First-principles data

formula & space group & system & functional & remark & result \\
\hline
TaB2 & P6/mmm & vacancy-assisted Au migration, replacing tantalum, with a tantalum-site vacancy as its partner & r2SCAN & - & Bader charge of Au in the lowest-energy configuration -0.40 e; magnetic moment of Au in the lowest-energy state 0 μ_B; ΔV_rel (ground state) 3.3 Å^3; shortest Au–B interatomic distance in the most stable configuration 2.07 Å \\
Si & - & N(Si)-Se(Si) associate, net magnetization 0 μB (q = +1), 1 μB (q = 0) & HSE06 + one-dimensional multiphonon theory & depends on the cell's size; other routes probably dominate; such values missed their lab check badly, and real capture can be far faster & σn (direct multiphonon, 300 K, q = +1) 2e-14 cm²; σn (direct multiphonon, 150 K, q = +1) 2.6e-14 cm²; σn (direct multiphonon, 450 K, q = +1) 1.8e-14 cm²; electron trapping coefficient at room temperature via direct multiphonon emission, trap charge state +1 prior to capture 4.1e-07 cm³/s; Ea of the electron capture cross section around 300 K, defect initially in charge state +1 -0.01 eV \\
half-monolayer (2×1) phase of O in triply coordinated sites on W(110) & - & Hf atom (in Cl3Hf; bonded to 3 Cl, and to 2 O of the surface) of reacted HfCl4 (split into Cl3Hf (on O and W) and Cl (on W)), coverage 0.88 × 10¹⁴ cm⁻² & r²SCAN+rVV10 & other products may be lower & smallest bond length d(Hf–Cl) 2.32 Å; max. Hf-Cl bond distance 2.46 Å; distance from Hf to the nearest surface O atom 2.05 Å; longest adsorbate–surface Hf–O bond 2.12 Å; height above the topmost non-hydrogen atom of the adsorbate-free surface 1.5 Å \\
a-InGaO (In:Ga = 1:2) & - & O atom (bonded to 1 In and 2 Ga; 3.62 Å from the defect) at interstitial H (charge -1; as H on metal; nearest metals Ga at 1.8 Å, In at 2.0 Å, In at 2.1 Å, Ga at 3.0 Å and Ga at 3.6 Å) & HSE06 on r²SCAN geometries & such values missed their lab check; a learned potential made the glass; usually not the lowest form at this charge & ¹⁷O QCC (C_Q) 5.33 MHz \\
loss of cyclopentadienyl from Al(CH3CH(CH2)CH3)2(Cp)* to give Al(CH3CH(CH2)CH3)2* and (Cp)* on the Al termination of NiAl(100) & - & - & RPBE//rev-vdW-DF2 & this method puts whole depositions too far uphill; a bond is so stretched that an adsorbate may be little more than its pieces; an adsorbate's ring lies on the surface, and has nearly left its metal & ΔE_rxn (species adsorbed separately) -0.90 eV \\
a single W adatom on Cu(111) with Pb in a quarter of its top layer & - & - & transition-state theory on PBEsol with r²SCAN+rVV10's prefactor & not checked against measurements; the adatom is metastable, as it's lower once it enters or rearranges the surface; functionals disagree on its spin; the added element's arrangement is assumed & Γ_hop per path in the easiest direction at 25 °C 0.00096 s⁻¹; Γ_hop per path in the easiest direction at 100 °C 1.2 s⁻¹; Γ_hop per path in the easiest direction at 250 °C 4100 s⁻¹; Γ_hop per path in the easiest direction at 400 °C 380000 s⁻¹ \\
hydroxylated wurtzite ZnO(10-10), with 3.0 terminal OH, 3.0 bridging OH and 3.0 H2O per nm² & - & reaction O-H* + Si2Cl6 → O-Si(SiCl3)Cl2* + HCl (first ligand exchange; SiCl3 = trichlorosilyl), 1.34 nm² cell & transition-state theory on ωB97M-V//r²SCAN+rVV10 & r2SCAN+rVV10 missed its lab check on barriers; a barrierless path may exist; a lower path may exist; a more strongly bound state lies off this path & log10 of the rate constant in s⁻¹ from the adsorbed state at 100 °C 8.1; log10 of the rate constant in s⁻¹ from the adsorbed state at 200 °C 9.1; log10 of the rate constant in s⁻¹ from the adsorbed state at 300 °C 9.7; log10 of the rate constant in s⁻¹ from the adsorbed state at 400 °C 10.2 \\
product complex of the gas-phase ligand exchange Rh(hfac)(CO)2 + SiH2I2 → RhI(CO)2 + SiH2IOC(CF3)(CHC(CF3)(O)) & - & singlet; hfac: hexafluoroacetylacetonate & ωB97X-D3(BJ) & - & S − S(separated reactants) at 298 K and 1 bar -182.8 J/(mol K); bond length d_Rh–I of the additional bond between the two reacting species 2.64 Å; Rh-I Mayer bond order (extra bond between the reactants) 0.58; Hirshfeld charge of the first reactant fragment 0.11 e \\